Relaxed structures from a DFT study of a free-standing 1.91 nm thick (10-10) film of Re (P63/mmc); 16 atomic layers, both faces Re-terminated and cut 0.80 Å above the next layer

They can include metastable forms, forms that only their symmetry keeps from distorting, and reference structures, such as a clean host or a free molecule. Many lattices were held, and may come from another functional.

A film (16 Re atoms), relaxed in PBEsol:
16
Lattice="2.7583 0 0 0 4.462 0 0 0 32.5" pbc="T T F"
Re 0 3.346 7.658
Re 1.379 1.115 8.326
Re 1.379 3.346 9.906
Re 0 1.115 10.685
Re 0 3.346 12.29
Re 1.379 1.115 13.075
Re 1.379 3.346 14.667
Re 0 1.115 15.46
Re 0 3.346 17.04
Re 1.379 1.115 17.833
Re 1.379 3.346 19.425
Re 0 1.115 20.21
Re 0 3.346 21.815
Re 1.379 1.115 22.594
Re 1.379 3.346 24.174
Re 0 1.115 24.842

A film (16 Re atoms), relaxed in r2SCAN:
16
Lattice="2.7583 0 0 0 4.462 0 0 0 32.5" pbc="T T F"
Re 0 3.346 7.615
Re 1.379 1.115 8.282
Re 1.379 3.346 9.872
Re 0 1.115 10.655
Re 0 3.346 12.27
Re 1.379 1.115 13.061
Re 1.379 3.346 14.658
Re 0 1.115 15.457
Re 0 3.346 17.043
Re 1.379 1.115 17.842
Re 1.379 3.346 19.439
Re 0 1.115 20.23
Re 0 3.346 21.845
Re 1.379 1.115 22.628
Re 1.379 3.346 24.218
Re 0 1.115 24.885
